First-principles data

At the ωB97X-D3(BJ) level, the gas-phase insertion SiH2Cl2 + SiCl2 → SiH2ClSiCl3 shows an activation entropy ΔS‡ at 298 K and 1 bar for the singlet pathway from isolated reactants of -171.0 J/(mol K) and a ZPE(TS) − ΣZPE(isolated reactants) for the singlet path of 2.2 kJ mol⁻¹.

At the ωB97X-D3(BJ) level, gas-phase SiH₄ activation by Rh(acac)(cod) leading to the oxidative addition product RhH(SiH₃)(acac)(cod) (acac: acetylacetonate, cod: 1,5-cyclooctadiene) shows an activation entropy ΔS‡ at 298 K and 1 bar for the singlet pathway from isolated reactants of -147.9 J/(mol K) and a ZPE(TS) − ΣZPE(isolated reactants) for the singlet path of 7.6 kJ mol⁻¹.

According to ωB97X-D3(BJ), the formation of NbCl₄ and HCl from NbCl₅ and a free H atom via gas-phase abstraction has a doublet TS entropy relative to isolated reactants (T = 298 K, p = 1 bar) of -80.0 J/(mol K) and a vibrational zero-point component of Δ‡H on the doublet PES referenced to the separated reactants of 3.2 kJ mol⁻¹.

At the ωB97X-D3(BJ) level, the gas-phase reaction Si(OCH3)3(CH2CH2CH3) + cyclo[OSiH2OSiH2OSiH2OSiH2] → Si(OCH3)2(CH2CH2CH3)(OSiH2OSiH2OSiH2OSiH2OCH3) (second reactant: a molecular model of a siloxane ring of four Si; surface modeled: silica) shows an activation entropy ΔS‡ at 298 K and 1 bar for the singlet pathway from isolated reactants of -243.7 J/(mol K) and a ZPE(TS) − ΣZPE(isolated reactants) for the singlet path of 10.7 kJ mol⁻¹.

At the ωB97X-D3(BJ) (ωB97X-V for some structures) level, the vapor-phase conversion of Mo(CO)₅ into Mo(SiH₃)₂(CO)₅ via Si₂H₆ oxidative addition shows an activation entropy ΔS‡ at 298 K and 1 bar for the singlet pathway from isolated reactants of -155.0 J/(mol K) and a ZPE(TS) − ΣZPE(isolated reactants) for the singlet path of 4.1 kJ mol⁻¹.

At the ωB97X-D3(BJ) level, the gas-phase reaction MoOF4 + Si(NH2)(OSiH3)3 → MoO(NH2)F3 + SiF(OSiH3)3 (second reactant: a molecular model of an amino group on oxide; surface modeled: silicon oxynitride) shows an activation entropy ΔS‡ at 298 K and 1 bar for the singlet pathway from isolated reactants of -229.6 J/(mol K) and a ZPE(TS) − ΣZPE(isolated reactants) for the singlet path of 11.2 kJ mol⁻¹.

At the ωB97X-D3(BJ) level, the gas-phase silylation Ta((CH3)3CN)(N(CH3)2)3 + SiH4 → Ta((CH3)3CN)(N(CH3)2)2(SiH3) + HN(CH3)2 shows an activation entropy ΔS‡ at 298 K and 1 bar for the singlet pathway from isolated reactants of -127.8 J/(mol K) and a ZPE(TS) − ΣZPE(isolated reactants) for the singlet path of -0.6 kJ mol⁻¹.

According to ωB97X-D3(BJ), the SiH₂(CH₂)(CH₃) + H₂O abstraction channel of the gas-phase SiH₂(CH₃)₂ + OH reaction has a doublet TS entropy relative to isolated reactants (T = 298 K, p = 1 bar) of -113.7 J/(mol K) and a vibrational zero-point component of Δ‡H on the doublet PES referenced to the separated reactants of -6.1 kJ mol⁻¹.

At the ωB97X-D3(BJ) level, the homogeneous gas-phase protolytic reaction between NbF₅ and HCl producing NbClF₄ and HF shows an activation entropy ΔS‡ at 298 K and 1 bar for the singlet pathway from isolated reactants of -139.3 J/(mol K) and a ZPE(TS) − ΣZPE(isolated reactants) for the singlet path of 0.9 kJ mol⁻¹.

At the ωB97X-D3(BJ) level, the formation of CoCl and HCl from CoCl₂ and a free H atom via gas-phase abstraction shows an entropy of activation at 298 K and 1 bar relative to the separated reactants on the triplet path of -90.3 J/(mol K) and a vibrational zero-point energy of the triplet transition state relative to that of the isolated reactants of 10.5 kJ mol⁻¹.

At the ωB97X-D3(BJ) level, the gas-phase addition MoOF4 + SiH4 → MoH(SiH3O)F4 shows an activation entropy ΔS‡ at 298 K and 1 bar for the singlet pathway from isolated reactants of -133.3 J/(mol K) and a ZPE(TS) − ΣZPE(isolated reactants) for the singlet path of 7.2 kJ mol⁻¹.

According to ωB97X-D3(BJ), the reaction SiH(CH₃)₃(g) + SiH₄(g) → CH₃Si(CH₃)₂SiH₃(g) + H₂(g) has an activation entropy ΔS‡ at 298 K and 1 bar for the singlet pathway from isolated reactants of -129.9 J/(mol K) and a ZPE(TS) − ΣZPE(isolated reactants) for the singlet path of -4.1 kJ mol⁻¹.